Sc3ZrC3 [Amm2] | r2SCAN+rVV10 | ρ: 4.19 g/cc | ΔE vs. competing phases: 54 meV/atom | cohesive energy per atom: 6.67 eV per atom | N(EF): 0.21 per eV per atom
CsTlTeO3 [P21/c] | r2SCAN+rVV10 | net magnetization: 0.00 μB per atom
Sr3SnSeS3 [R3m] | a calculation of effective masses (r2SCAN on HSE06's structure, without spin-orbit coupling) | minimum eigenvalue of the hole effective-mass tensor: 0.22 m_e | hole effective mass in the heaviest direction: 0.27 m_e | vertical energy spacing from the valence band edge to the next band below: 2.55 eV | smallest splitting between the lowest and next conduction bands near the conduction band minimum: 0.00 eV | minimum energy spacing between the highest and second-highest valence bands near the band edge: 2.43 eV | energy of the lowest opposite-spin conduction state above the conduction band minimum: 0.00 eV
TlThSe [P4/nmm] | DFT (r2SCAN) | calculated band-gap energy: 0.00 eV
KTl2ScCl6 [Fm-3m] | DFT (r2SCAN) | ρ: 3.79 g/cc | cohesive energy per atom: 3.57 eV per atom
ZrO(C4O4) [P1] | r2SCAN+rVV10 | total (electronic + ionic) dielectric constant: 19.8
Ba3CaPt [R3m] | r2SCAN, for the best-conducting or the mean polarisation (remark: above a zero of ε1 at 0.23 eV that is too damped to count) | lowest plasmon energy (best-conducting or mean polarization): 6.62 eV
BaIrGaGe2 [Imm2] | DFT (r2SCAN) | calculated band-gap energy: 0.00 eV
theta-Al2O3 | hybrid DFT (HSE06) | ΔHf: -3.13 eV per atom [measured: Al2O3 (rhombohedral, R-3c): formation enthalpy = -1675.7 kJ/mol (298 K)]
CaInTeI2 [P-3m1] | r2SCAN+rVV10 | electron band mass: 0.26 m_e
Bi2ICl [C2/m], temperature: 600, bands: hse06 | Boltzmann transport with scattering in proportion to the density of states (r2SCAN's bands fitted to HSE06's, with spin-orbit coupling) | undoped Seebeck coefficient at 600 K (scattering rate proportional to the DOS): 34 μV K⁻¹
LaGePO6 [P312], temperature: 300, grain: 20 | Boltzmann equation in PET-MAD, on a structure that the potential relaxed and DFT didn't | wave-like tunneling fraction of κL at 300 K from the Boltzmann transport equation with a machine learning potential: 3 % | relative contribution of four-phonon processes to the scattering of heat-carrying modes at 300 K, from the Boltzmann transport equation with a machine-learned potential: 4 % | κ-weighted median phonon MFP (MLIP, BTE, 300 K): 20.9 nm | average lattice thermal conductivity at 300 K for a grain size of 20 nm (BTE, machine-learning potential): 4.35 W/m·K
NiMnO2 [Fd-3m] | r2SCAN+U | maximum magnetic moment on an individual atom: 4.20 Bohr magnetons | magnetization: 0.00 T | energy by which FM order is favored over the best competing order: -94 meV per magnetic atom
AgSnSbSe3 [Pmn2_1] | DFT (r2SCAN) | ΔHf: -0.29 eV per atom
MgCd(CO3)2 [P-1] | DFT (r2SCAN) | ρ: 4.11 g/cc | ΔE vs. competing phases: 20 meV/atom | cohesive energy per atom: 5.35 eV per atom
Lu8Os3O12F24 [P-4m2] | DFT (r2SCAN) | total (electronic + ionic) dielectric constant: 6.0
Sc3ZrIn2N2 [P3m1] | DFT (r2SCAN) | net transport spin polarization along the majority-spin direction: 0.0 % | smallest principal plasma frequency: 1.23 eV | highest Drude plasma frequency along any direction: 4.64 eV | ρλ product: 16.6 10⁻¹⁶ Ω m² | ρ × λ (best axis): 11.5 10⁻¹⁶ Ω m² | product of bulk resistivity and mean free path along the least favourable axis: 129.0 10⁻¹⁶ Ω m²
BaGaSi [P-6m2] | DFT (r2SCAN) | solar absorption efficiency of a flat surface: 59 % | −ε1/ε2 at 555 nm: 0.00 | reflectivity at 555 nm: 38 % | daylight transmittance at a film thickness of 10 nm: 30 % | polarised reflectance contrast ΔR at 555 nm: 19 points
Dy2OS2 [Pnma] | DFT (r2SCAN) | ρ: 6.79 g/cc | ΔE vs. competing phases: 12 meV/atom
NaMnAs [P4/nmm] | r2SCAN+rVV10 | ρ: 4.20 g/cc | ΔE vs. competing phases: -169 meV/atom | cohesive energy per atom: 3.22 eV per atom [measured: density = 4.09 g/cm³ (Cu2Sb type, measured density)]
Ba3AsBr3 [Pmmm] | r2SCAN+rVV10 | ρ: 4.20 g/cc | cohesive energy per atom: 4.16 eV per atom
dolomite-type CaSn(BO3)2, carriers: electrons | full matrix elements in PBEsol, on HSE06's bands | electron mobility calculated with full electron–phonon matrix elements: 36 cm2/V·s
TiN [P6_3/mmc] | DFT (r2SCAN) | ρ: 5.37 g/cc | ΔE vs. competing phases: 57 meV/atom | cohesive energy per atom: 6.62 eV per atom | N(EF): 0.41 per eV per atom [measured: TiN (Fm-3m): cohesive energy = 305 kcal/mol; TiN (cubic, Fm-3m): density = 5.44 g/cm³ (theoretical density)]
pyrochlore Lu2Ge2O7 [Fd-3m] | DD-r2SCANH with spin-orbit coupling | minimum direct energy gap less the fundamental gap with the dielectric-dependent hybrid DD-r²SCANH: 0.19 eV